Computed values

OH-terminated amorphous SiO2 (4.1 OH nm⁻²), reaction [C2H3O2]* + Ru(cymene)(chd) → [C2H3O2]Ru(cymene)* + chd (Ru(cymene)(chd) = (1,3-cyclohexadiene)(p-cymene)ruthenium) at a full inhibitor layer of acetic acid (bound by AcOH + OH* → C2H3O2* + H2O; 3.4 per nm²), less one molecule per cell,, 1.45 nm² periodic slab, gas held at 10 Pa / transition-state theory on optB88-vdW//r2SCAN+rVV10 (remark: not checked against measurements; from a constrained structure, not a true saddle; one patch of a glass that a learned potential made; the slab has a lower form; the true top may be higher; with estimated vibrations) / log10 of the forward rate constant from the adsorbed state (s⁻¹) at 250 °C -15.7